First-principles data

According to r²SCAN, Ta<sub>7</sub>Mo (P4/mmm) (+1% biaxial strain in the (001) plane) (remark: doubtful) has an elastic strain energy of 2.473 meV per atom.
According to PET-MAD-S 1.6+D3(BJ) (machine-learned potential), C<sub>20</sub>H<sub>18</sub> (C2) (+3.6% biaxial strain in the (001) plane) has an elastic strain energy of 0.636 meV per atom and a mean in-plane normal stress in the tension-positive convention of 0.277 GPa.
At the LDA level, GaAl<sub>5</sub>As<sub>6</sub> (Pmm2) (+2.4% biaxial strain in the (001) plane) shows an elastic strain energy of 8.604 meV per atom and a mean in-plane normal stress in the tension-positive convention of 2.513 GPa.
At the SevenNet-l3i5 (machine-learned potential) level, Ba<sub>2</sub>TiSnO<sub>6</sub> (Fm-3m) (-1.5% biaxial strain in the (001) plane) shows an elastic strain energy of 5.778 meV per atom and a mean in-plane normal stress in the tension-positive convention of -4.572 GPa.